revTPSS gives VPd (P4/mmm, tetragonal) a DOS within ~0.2 eV of E_F of 0.910 states/eV per atom and a mean carrier speed at the Fermi energy of 3.953 10⁵ m/s.
rev-vdW-DF2 gives ZrRh2Li (P4/mmm) a DOS within ~0.2 eV of E_F of 0.489 states/eV per atom and a mean carrier speed at the Fermi energy of 4.688 10⁵ m/s.
TPSS predicts that AlB2-type zirconium boride (P6/mmm, hexagonal) ([11-20]–[1-100] shear strain: +4.5%) has a DOS within ~0.2 eV of E_F of 0.100 states/eV per atom, an E(ε) − E(0) of 17.11 meV/atom and a stress in shear of 11.85 GPa.
vdW-DF-C09 predicts that HfWSi (Ima2, orthorhombic) has a DOS within ~0.2 eV of E_F of 0.520 states/eV per atom.
DFT-LDA predicts that ZnRh2NiC (P4/mmm, tetragonal) has a DOS within ~0.2 eV of E_F of 0.236 states/eV per atom.
DFT (r2SCAN) gives Hf2AgIn (P4/mmm, tetragonal) a DOS within ~0.2 eV of E_F of 0.721 states/eV per atom, a mean carrier speed at the Fermi energy of 4.114 10⁵ m/s, a Drude ħω_p (rms average over x, y and z) of 4.569 eV, a ħω_p,ab of 4.899 eV, an unscreened plasma frequency along c of 3.825 eV and a bulk resistivity × MFP, directional mean of 12.05 10⁻¹⁶ Ω m².
MS-B86bl predicts that rock-salt cadmium(II) selenide has a DOS within ~0.2 eV of E_F of 0.272 states/eV per atom and a mean carrier speed at the Fermi energy of 3.562 10⁵ m/s.
WC predicts that CaAl2Ge2 (P-3m1, trigonal) (constrained to the YAl2Ge2 lattice) has a DOS within ~0.2 eV of E_F of 0.180 states/eV per atom.
WC predicts that CoNiSi2 (Pmn2_1, orthorhombic) has a DOS within ~0.2 eV of E_F of 0.329 states/eV per atom.
DFT (PBEsol) gives TiNi2Pb (Fm-3m, cubic) a DOS within ~0.2 eV of E_F of 0.647 states/eV per atom, a mean carrier speed at the Fermi energy of 3.180 10⁵ m/s, a Voigt–Reuss–Hill shear modulus of 23.32 GPa, a Young's modulus (Voigt–Reuss–Hill average) of 66.70 GPa, an elastic tensor component C11 of 168.1 GPa and an elastic tensor component C12 of 154.0 GPa.
DFT-LDA predicts that TiNbSiC (P-6m2, hexagonal) (constrained to the TiNbGaC lattice) has a DOS within ~0.2 eV of E_F of 0.479 states/eV per atom.
DFT (r2SCAN) predicts that ZrMo3Ga2C2 (P3m1, trigonal) has a DOS within ~0.2 eV of E_F of 0.427 states/eV per atom.